Simulation summary

delafossite YCuO2 in R-3m, Ti substituting for Y, 1 in 7
functional: DFT-PBEsol
substitution energy: 2.4 eV

MnPtSe<sub>4</sub> in C2/m, substitutional vanadium impurity at the Mn site, 1 in 6
functional: DFT (LDA)
remark: not the ground state; doubtful: it includes the strain energy of another functional's geometry
substitution energy: -0.6 eV